Computed values

Crystal; Symmetry; Method; Remark; Result
hafnium platinum selenide (Hf3Pt2Se10); C2/m; rVV10; -; "G_VRH 17.62 GPa; VRH Young's modulus 45.24 GPa; VRH Poisson's ratio 0.284"
In2PSb; I-42d; DFT (PBEsol); -; "G_VRH 25.56 GPa; VRH Young's modulus 66.03 GPa; c11 75.82 GPa; c12 41.19 GPa; c13 41.82 GPa; c33 74.22 GPa"
Ta2RuPdSn2 intermetallic; I-42d; DFT (PBEsol); -; "G_VRH 68.78 GPa; VRH Young's modulus 182.2 GPa; c11 252.7 GPa; c12 131.8 GPa; c13 132.5 GPa; c33 256.1 GPa"
VCrIrSi; F-43m; PET-OMat-S (machine-learned potential); -; "G_VRH 90.22 GPa; VRH Young's modulus 241.5 GPa; c11 402.8 GPa; c12 172.8 GPa; c44 76.65 GPa; VRH Poisson's ratio 0.339"
PdPt3Cu2Al2 intermetallic; Fmm2; PET-OMAD-S (machine-learned potential); -; "G_VRH 73.54 GPa; VRH Young's modulus 195.8 GPa; highest phonon frequency at q = 0 for the cell used in the calculation 351.9 1/cm; ΔE_mix vs. Pmmm Pt2CuAl and Pmmm Pd2CuAl -6.626 meV per atom; VRH Poisson's ratio 0.331; longitudinal sound velocity v_l (polycrystalline) 4.666 km/s"
beryllium zinc telluride (BeZnTe2); Pna21; MACE-MPA-0+D3(BJ) (machine-learned potential); -; "G_VRH 26.06 GPa; VRH Young's modulus 67.75 GPa; VRH Poisson's ratio 0.300; longitudinal sound velocity v_l (polycrystalline) 4.104 km/s; transverse acoustic velocity v_T in polycrystalline form 2.194 km/s; θ_D from the mean sound velocity 248.6 K"
barium selenide (BaSe3); Cmcm; DFT (PBEsol); -; "G_VRH 8.51 GPa; VRH Young's modulus 22.46 GPa; VRH Poisson's ratio 0.320"
K4Ag2Au2Se3S; Imm2; DFT (PBEsol); -; "G_VRH 15.93 GPa; VRH Young's modulus 41.61 GPa; highest phonon frequency at q = 0 for the cell used in the calculation 250.4 1/cm; ΔE_mix vs. P-6m2 K2AgAuS2 and P-6m2 K2AgAuSe2 -0.110 meV per atom; VRH Poisson's ratio 0.306; longitudinal sound velocity v_l (polycrystalline) 3.227 km/s"
Ba5Se2S2Te; Cm; PET-OMAD-S (machine-learned potential); -; "G_VRH 20.87 GPa; VRH Young's modulus 53.02 GPa; highest phonon frequency at q = 0 for the cell used in the calculation 186.1 1/cm; ΔE_mix vs. I4/m Ba5Se4Te and I4/m Ba5S4Te 3.020 meV per atom; VRH Poisson's ratio 0.270; longitudinal sound velocity v_l (polycrystalline) 3.685 km/s"
MgCd4S3Te2; I-4m2; PET-OMat-S+D3(BJ) (machine-learned potential); -; "G_VRH 13.99 GPa; VRH Young's modulus 38.38 GPa; c11 75.80 GPa; c12 30.83 GPa; c13 44.13 GPa; c33 57.92 GPa"
NaAg3Te4O14; C2/m; SevenNet-0 (machine-learned potential); -; "G_VRH 48.74 GPa; VRH Young's modulus 125.9 GPa; highest phonon frequency at q = 0 for the cell used in the calculation 684.0 1/cm; ΔE_mix vs. Imma Ag2Te2O7 and Imma Na2Te2O7 -4.237 meV per atom; VRH Poisson's ratio 0.292; longitudinal sound velocity v_l (polycrystalline) 5.203 km/s"
Al2SbP; P-4m2; PBEsol+D3(BJ); -; "G_VRH 35.76 GPa; VRH Young's modulus 92.00 GPa; VRH Poisson's ratio 0.286; longitudinal sound velocity v_l (polycrystalline) 5.757 km/s; transverse acoustic velocity v_T in polycrystalline form 3.150 km/s; θ_D from the mean sound velocity 363.5 K"
NiAgCuAl4; Pm; SevenNet-0 (machine-learned potential); -; "G_VRH 18.39 GPa; VRH Young's modulus 52.19 GPa; highest phonon frequency at q = 0 for the cell used in the calculation 345.3 1/cm; ΔE_mix vs. R3m Ag2CuAl4 and R3m Ni2CuAl4 25.02 meV per atom; VRH Poisson's ratio 0.419; longitudinal sound velocity v_l (polycrystalline) 4.949 km/s"
Al4Sb3P; P-43m; r2SCAN meta-GGA; -; "G_VRH 36.23 GPa; VRH Young's modulus 91.04 GPa; highest phonon frequency at q = 0 for the cell used in the calculation 363.3 1/cm; ΔE_mix vs. F-43m AlP and F-43m AlSb 52.44 meV per atom; VRH Poisson's ratio 0.257; empirical-model Hv 5.470 GPa"
PtNi2Cu3; P3m1; MACE-MPA-0 (machine-learned potential); -; "G_VRH 66.30 GPa; VRH Young's modulus 175.6 GPa; c11 293.5 GPa; c12 128.5 GPa; c13 96.65 GPa; c33 269.3 GPa"
Zr2Ti2As4Te3Se; C2; PET-OMAD-S (machine-learned potential); -; "G_VRH 55.95 GPa; VRH Young's modulus 135.8 GPa; highest phonon frequency at q = 0 for the cell used in the calculation 278.3 1/cm; ΔE_mix vs. Imm2 ZrTiAs2Te2 and Imm2 ZrTiAs2Se2 17.27 meV per atom; VRH Poisson's ratio 0.213; longitudinal sound velocity v_l (polycrystalline) 4.681 km/s"
sodium strontium lanthanum fluoride (NaSrLaF6); P3; SevenNet-0 (machine-learned potential); -; "G_VRH 31.39 GPa; VRH Young's modulus 80.52 GPa; c11 94.45 GPa; c12 39.35 GPa; c13 43.19 GPa; c33 119.3 GPa"
Rb2AsSnH; P21/m; PET-OMat-S (machine-learned potential); -; "G_VRH 7.58 GPa; VRH Young's modulus 19.72 GPa; highest phonon frequency at q = 0 for the cell used in the calculation 1316 1/cm; VRH Poisson's ratio 0.301; longitudinal sound velocity v_l (polycrystalline) 2.683 km/s; transverse acoustic velocity v_T in polycrystalline form 1.433 km/s"
YAu2Ga2 intermetallic; P4/nmm; PET-MAD-S 1.6 (machine-learned potential); -; "G_VRH 30.21 GPa; VRH Young's modulus 82.76 GPa; c11 137.0 GPa; c12 73.00 GPa; c13 99.03 GPa; c33 150.6 GPa"
In4GaAl3Sb8; Cm; DFT (PBEsol); -; "G_VRH 24.83 GPa; VRH Young's modulus 63.50 GPa; VRH Poisson's ratio 0.279; empirical-model Hv 3.750 GPa"
TiAlCoCu2 intermetallic; Cmcm; MACE-MPA-0 (machine-learned potential); -; "G_VRH 62.10 GPa; VRH Young's modulus 164.2 GPa; highest phonon frequency at q = 0 for the cell used in the calculation 328.6 1/cm; ΔE_mix vs. I4/mmm Ti2CoCu2 and I4/mmm Al2CoCu2 -100.7 meV per atom; VRH Poisson's ratio 0.322; longitudinal sound velocity v_l (polycrystalline) 5.922 km/s"
calcium manganese bismuth oxide (Ca2MnBiO6); C2/m; MACE-MPA-0 (machine-learned potential); not the ground state; "G_VRH 53.53 GPa; VRH Young's modulus 138.6 GPa; VRH Poisson's ratio 0.294; longitudinal sound velocity v_l (polycrystalline) 5.739 km/s; transverse acoustic velocity v_T in polycrystalline form 3.097 km/s; θ_D from the mean sound velocity 436.7 K"
Sc2HfGa; P4/mmm; PET-MAD-S 1.6 (machine-learned potential); -; "G_VRH 40.42 GPa; VRH Young's modulus 102.9 GPa; c11 119.9 GPa; c12 44.71 GPa; c13 64.03 GPa; c33 95.52 GPa"
SiGe2; C2221; Tersoff (force field); -; "G_VRH 24.47 GPa; VRH Young's modulus 59.29 GPa; VRH Poisson's ratio 0.212; empirical-model Hv 3.695 GPa; longitudinal sound velocity v_l (polycrystalline) 3.779 km/s; transverse acoustic velocity v_T in polycrystalline form 2.285 km/s"
Ag4Hg2SeSI4; Cm; r2SCAN meta-GGA; -; "G_VRH 5.98 GPa; VRH Young's modulus 16.60 GPa; ΔE_mix vs. Cmc21 Ag2HgSI2 and Cmc21 Ag2HgSeI2 0.439 meV per atom; VRH Poisson's ratio 0.388; longitudinal sound velocity v_l (polycrystalline) 2.293 km/s; transverse acoustic velocity v_T in polycrystalline form 0.983 km/s"
Sc8Te3Se; Amm2; PET-OMat-S (machine-learned potential); -; "G_VRH 35.61 GPa; VRH Young's modulus 91.27 GPa; highest phonon frequency at q = 0 for the cell used in the calculation 285.1 1/cm; ΔE_mix vs. I4/mmm Sc2Te and I4/mmm Sc2Se 12.69 meV per atom; VRH Poisson's ratio 0.282; longitudinal sound velocity v_l (polycrystalline) 4.772 km/s"
Sr3CaN2H2; R-3m; r2SCAN meta-GGA; -; "G_VRH 36.36 GPa; VRH Young's modulus 87.50 GPa; ΔE_mix vs. Fd-3m Sr2NH and Fd-3m Ca2NH 14.05 meV per atom; VRH Poisson's ratio 0.203; longitudinal sound velocity v_l (polycrystalline) 5.164 km/s; transverse acoustic velocity v_T in polycrystalline form 3.151 km/s"
magnesium mercury sulfide (MgHg2S3); Cmc21; DFT (PBEsol); -; "G_VRH 15.94 GPa; VRH Young's modulus 43.84 GPa; VRH Poisson's ratio 0.375; longitudinal sound velocity v_l (polycrystalline) 3.673 km/s; transverse acoustic velocity v_T in polycrystalline form 1.641 km/s; θ_D from the mean sound velocity 190.1 K"
Y4IrAg3 intermetallic; P4/mmm; PET-OMat-S (machine-learned potential); -; "G_VRH 20.78 GPa; VRH Young's modulus 56.97 GPa; c11 84.57 GPa; c12 72.86 GPa; c13 61.61 GPa; c33 98.42 GPa"
IrRh2In4 intermetallic; R-3m; MACE-MPA-0 (machine-learned potential); -; "G_VRH 49.86 GPa; VRH Young's modulus 130.5 GPa; c11 190.9 GPa; c12 88.08 GPa; c13 68.52 GPa; c33 193.8 GPa"
Pt8Cu; I4/mmm; EAM (force field); -; "G_VRH 72.41 GPa; VRH Young's modulus 200.0 GPa; c11 386.7 GPa; c12 205.5 GPa; c13 246.4 GPa; c33 350.3 GPa"
barium lanthanum copper sulfide (BaLaCuS3); P21/m; DFT (PBEsol); -; "G_VRH 28.99 GPa; VRH Young's modulus 74.20 GPa; VRH Poisson's ratio 0.280; longitudinal sound velocity v_l (polycrystalline) 4.459 km/s; transverse acoustic velocity v_T in polycrystalline form 2.466 km/s"